Al₃Nb in I4/mmm, randomly placed interstitial O atoms, D0₂₂-type, defect-to-lattice-site ratio 3.1:100
functional: DFT (PBEsol)
RMS atomic displacement from lattice sites: 0.06 Å
largest principal strain against the perfect crystal at equal volume (in any cell, uncertain by up to 2 points): 0.7 %
average interstitial–Al coordination number: 4.6
average interstitial–Nb coordination number: 1

amorphous SiO₂ surface with OH at an areal density of 4.1 nm⁻², C atom (in a molecule with no bond to the surface; bonded to 3 H and C) of intact adsorbed EtI, θ = 0.69 nm⁻²
functional: HSE06 ΔSCF on r2SCAN+rVV10 geometries
remark: not checked against measurements; one small patch, and a learned potential made the glass; the surface is metastable, as it has a lower form
core-level C 1s binding-energy shift (relative to C bonded to 3 H and C in gaseous EtI): -0.88 eV

Ge-doped InP (F-43m, 3.1×10²⁰ cm⁻³, 1.56% of P sites substituted), ordered neutral dopants, r2SCAN+rVV10 lattice parameters of the pristine host, spin-orbit coupling neglected
functional: TASK on r2SCAN geometries
remark: not checked against measurements; its carriers are neither clearly free nor bound; the valence band edge is ill-defined
ΔE on doping of the lowest split VBM level: -0.248 eV
share of the valence-band-edge spectral weight in the lowest split level: 25 %
energy shift upon doping of the second-lowest component of the split valence band maximum: 0.148 eV
spectral weight of the second-lowest sublevel of the split valence band edge: 74 %

the reaction Mo(C6H6)* → Mo(cyclo[CCHCHCHCHCH])* + H* on Mo(321)
functional: rev-vdW-DF2
remark: this method missed its lab check; the barrier may be far too high, as the path may not begin at the reactant's lowest pose
activation barrier relative to the adsorbed reactant: 0.94 eV

Pbcn HfO₂ (101) slab in vacuum (8 cation layers), hkl relative to a 4.9 Å × 5.7 Å × 5.2 Å cell, unpassivated
functional: one-shot HSE06 on r2SCAN+rVV10 orbitals and geometries
remark: this method missed its lab check; the k-mesh can miss a band edge
mean bulk-based ionization potential (IP) of the top and bottom surfaces: 7.95 eV

4H-SiC in P6₃mc, substitutional magnesium impurity at the silicon site (Mg_Si), 4H, Si k site, charge state +1, S = 3/2, approx. C_3v symmetry
functional: r2SCAN on HSE06 geometries
integrated spin density summed over all C sites: 2.79 electrons
integrated spin density summed over all Mg sites: 0.14 electrons
integrated spin density summed over all Si sites: 0.07 electrons

InGaZnO₄ in P2/m, defect pair of a substitutional lithium impurity at the zinc site and an interstitial fluorine atom (Li_Zn–Fᵢ), ordered cation sublattice, most stable configuration taken separately for each charge state
functional: hybrid DFT (HSE06)
remark: not checked against measurements
relaxation volume of the defect with charge -1, electron chemical potential at the VBM: 7.0 Å3
relaxation volume for q = -1, E_F at the CBM: 3.3 Å3

amorphous In-Ga-Zn-O (In:Ga:Zn = 4:1:1), In atom (bonded to 6 O at 2.09 to 2.44 Å), defect-free, melt-quenched sample 2
functional: HSE06 on r2SCAN geometries
remark: such values missed their lab check, which had only other elements; a learned potential made the glass
¹¹⁵In nuclear quadrupole coupling constant (C_Q): 224 MHz

gaseous CoCp(CO)2
functional: PBE0-D3(BJ)
dipole moment: 2.56 D
orbital energy of the HOMO: -6.10 eV
calculated ε_LUMO − ε_HOMO: 5.17 eV
zero-point vibrational correction: 269.0 kJ mol⁻¹
molar entropy under standard conditions of pressure, 298 K: 398 J/(mol K)
wavenumber of the strongest IR-active mode in the harmonic approximation: 2087 cm⁻¹

surface reaction TiI* → Ti* + I* on the N/Ti-terminated TiN(100) surface
functional: optB88-vdW//rev-vdW-DF2
remark: this method puts whole depositions too far uphill
ΔE_r (each adsorbed species calculated separately): 0.89 eV

SiH(CH3)3 adsorbed on Ru(0001)
functional: detailed balance with unit sticking on optB88-vdW//rev-vdW-DF2
remark: the same calculation in rev-vdW-DF2 missed its lab check on binding energies
log10 of the thermal desorption rate constant k_des in s⁻¹ at 200 °C: 10.3
log10 of the thermal desorption rate constant k_des in s⁻¹ at 300 °C: 11.1
log10 of the thermal desorption rate constant k_des in s⁻¹ at 400 °C: 11.6

amorphous In-Ga-Zn-O (In:Ga:Zn = 1:1:2), In atom (neighbours O at 2.04, 2.11, 2.13, 2.16 and 2.21 Å; nearest metal Ga at 2.99 Å; 4.44 Å from the defect) at an O vacancy (charge +1; the missing O was bonded to 2 Ga and 1 Zn; nearest metals Ga at 1.6 Å, Ga at 2.0 Å, Zn at 2.3 Å, Zn at 3.5 Å and Ga at 3.6 Å)
functional: LAK on r2SCAN geometries
remark: not checked against measurements; a learned potential made the glass; the isotropic part lacks core polarization; this form is never the stable one in HSE06
a_iso(¹¹⁵In): 48.0 MHz
¹¹⁵In hyperfine coupling tensor principal component (smallest in magnitude): 46.6 MHz
intermediate-magnitude principal value of the ¹¹⁵In hyperfine tensor: 47.2 MHz
largest-magnitude principal value of the ¹¹⁵In hyperfine tensor: 50.2 MHz